Calculated properties

## Bi$_7$O$_{20}$P$_4$ [No. 2]
DFT-r2SCAN results
cell volume per atom: 13.8 Å3/atom

## InIrBaGe [No. 129]
DFT-r2SCAN results
V$_{zz}$ at the Ir nucleus: 11.8 ×10²¹ V/m²
Ir quadrupolar asymmetry parameter η$_Q$: 0.00